DFT results

r²SCAN predicts that the 1/2⟨110⟩{001} edge dislocation in InAs (space group F4̄3m) (Burgers vector 1/2⟨110⟩, line along ⟨110⟩, glide plane (001), core structure: 5/7 ring, dipole array with cores 21 Å apart) (remark: not checked against measurements; the crystal between the cell's cores is strongly sheared) has a lower bound of the signed atomic volume change (Voronoi, vs. bulk) at the indium core of -9.3 % and a most positive relative deviation of an atom's Voronoi cell volume from its bulk value at the In core of 21.4 %.